DFT results

niobium dinitride (C2/m) was studied in DFT-r2SCAN, where its energy of formation equals -0.88 eV per atom. Within r2SCAN+U, CrWF6 (P21/m) is found to have a net moment of 0.00 μB per atom.